DFT results

trigonal ordered Ta<sub>0.5</sub>Nb<sub>0.5</sub>C (P-3m1) | DFT-PBEsol | N(E) within ~0.4 eV of E<sub>F</sub>: 0.337 states/eV per atom
Mo4GaS8 (F-43m) | rev-vdW-DF2 (remark: doubtful) | N(E) within ~0.4 eV of E<sub>F</sub>: 0.367 states/eV per atom | spin polarisation in the vicinity of the Fermi level: -19.69 %
tetragonal Ni<sub>4</sub>CoSi<sub>10</sub> (I4/mmm), biaxially strained by +2% in the (001) plane | DFT-PBE | N(E) within ~0.4 eV of E<sub>F</sub>: 0.251 states/eV per atom | E<sub>strain</sub>: 4.562 meV per atom | avg. in-plane stress (+ = tension): 2.860 GPa
tetragonal Ni<sub>9</sub>PtFeMn (P4mm), shear strain of +2.4% between the [110] and [001] directions | DFT-PBE | N(E) within ~0.4 eV of E<sub>F</sub>: 1.133 states/eV per atom | spin polarisation in the vicinity of the Fermi level: -41.34 % | largest on-site spin moment: 3.371 μB | E<sub>strain</sub>: 2.593 meV per atom | shear stress τ: 2.990 GPa
tetragonal Cr<sub>3</sub>P (I-4) | DFT-r2SCAN (remark: doubtful: the average over energy may be far from the value at the Fermi level itself, and can even change the other way) | N(E) within ~0.4 eV of E<sub>F</sub>: 0.944 states/eV per atom
orthorhombic Al<sub>8</sub>Cu<sub>3</sub>Ni<sub>2</sub>Co<sub>3</sub> (Pmm2), at 20 GPa | DFT-PBEsol | N(E) within ~0.4 eV of E<sub>F</sub>: 0.359 states/eV per atom | spin polarisation in the vicinity of the Fermi level: 3.88 % | largest on-site spin moment: 0.291 μB
trigonal In<sub>2</sub>HgAg<sub>2</sub>S<sub>5</sub> (P3m1) | DFT (LDA) (remark: doubtful) | N(E) within ~0.4 eV of E<sub>F</sub>: 0.346 states/eV per atom
trigonal Sn<sub>3</sub>Ag<sub>5</sub>Pd<sub>4</sub> (P3m1) | DFT-PBEsol | N(E) within ~0.4 eV of E<sub>F</sub>: 0.362 states/eV per atom
hexagonal Mn<sub>2</sub>Sr<sub>3</sub>Ba<sub>3</sub>N<sub>6</sub> (P-6) | DFT-PBEsol | N(E) within ~0.4 eV of E<sub>F</sub>: 0.461 states/eV per atom | spin polarisation in the vicinity of the Fermi level: 54.19 % | largest on-site spin moment: 1.060 μB
trigonal VSiC<sub>2</sub> (P3m1) | RPBE | N(E) within ~0.4 eV of E<sub>F</sub>: 0.416 states/eV per atom | spin polarisation in the vicinity of the Fermi level: 18.86 % | largest on-site spin moment: 0.631 μB
monoclinic WNbS<sub>3</sub>Se (C2/m), biaxially strained by +0.75% in the (100) plane | optB88-vdW (remark: doubtful) | N(E) within ~0.4 eV of E<sub>F</sub>: 0.465 states/eV per atom
monoclinic Hf<sub>2</sub>CN (Cm) | DFT-PBE | N(E) within ~0.4 eV of E<sub>F</sub>: 0.221 states/eV per atom | energy per atom referenced to the C2/m atomic arrangement: -7.998 meV per atom